With DFT-LDA, we obtain for a 2D sheet of Br2Cd a lowest optical phonon at the zone centre (negative if imaginary) of 80.52 cm⁻¹.

With SevenNet-l3i5 (machine-learned potential), we obtain for CIn4O4 (Cmc21, #36) a lowest optical phonon at the zone centre (negative if imaginary) of 48.46 cm⁻¹.

Calculations on UAu2 (P6/mmm) with r2SCAN meta-GGA (remark: not the ground state; doubtful: it relaxed to a cell whose proportions differ from the given one's by over 8%) yield a lowest optical phonon at the zone centre (negative if imaginary) of 67.31 cm⁻¹.

With MACE-MPA-0+D3(BJ) (machine-learned potential), we obtain for C22H8NiO6S12 (P21/c) a lowest optical phonon at the zone centre (negative if imaginary) of 10.79 cm⁻¹.

Calculations on SSc4W3 (Cmmm, #65) with GGA-PBEsol yield a lowest optical phonon at the zone centre (negative if imaginary) of -70.31 cm⁻¹.

With HISS, we obtain for InNb2 (I4/mmm, #139) a lowest optical phonon at the zone centre (negative if imaginary) of 158.0 cm⁻¹.

With r2SCAN meta-GGA, we obtain for Al4Ba (I4/mmm, #139) (-1.5% (001) biaxial strain) a lowest optical phonon at the zone centre (negative if imaginary) of 87.05 cm⁻¹.

Calculations on C2H8N4O3 (P21/c, #14) (at 1.5 GPa) with PET-OMat-S+D3(BJ) (machine-learned potential) yield a lowest optical phonon at the zone centre (negative if imaginary) of 60.95 cm⁻¹.

Calculations on CsNa2O4P (I-42m, #121) with GGA-PBEsol yield a lowest optical phonon at the zone centre (negative if imaginary) of 88.20 cm⁻¹, a mean electronic relative permittivity of 2.635, a long-wavelength refractive index (mean over directions) of 1.623 and a birefringence (extraordinary less ordinary index) of 0.013.

With PET-OMat-S (machine-learned potential), we obtain for Bi3Mn2O9Ru (C2/m, #12) a lowest optical phonon at the zone centre (negative if imaginary) of -185.1 cm⁻¹.

Calculations on CrPd9Ta2 (P4/mmm, #123) with SevenNet-l3i5 (machine-learned potential) yield a lowest optical phonon at the zone centre (negative if imaginary) of 57.74 cm⁻¹.

With GGA-PBEsol, we obtain for Br2O2Pb3 (C2/m, #12) a lowest optical phonon at the zone centre (negative if imaginary) of -53.84 cm⁻¹, a mean electronic relative permittivity of 6.657 and a long-wavelength refractive index (mean over directions) of 2.580.

Calculations on AsInO3 (Pnma, #62) with SevenNet-l3i5 (machine-learned potential) yield a lowest optical phonon at the zone centre (negative if imaginary) of 75.12 cm⁻¹.

Calculations on ReS2Se2Sn (P-3m1, #164) with rVV10 yield a lowest optical phonon at the zone centre (negative if imaginary) of 30.53 cm⁻¹.

Calculations on C6H3F5O3Se (P-1, #2) with MACE-MPA-0+D3(BJ) (machine-learned potential) yield a lowest optical phonon at the zone centre (negative if imaginary) of 21.66 cm⁻¹.

With PET-OMat-S (machine-learned potential), we obtain for Nb4Re (I4/m, #87) a lowest optical phonon at the zone centre (negative if imaginary) of 136.9 cm⁻¹.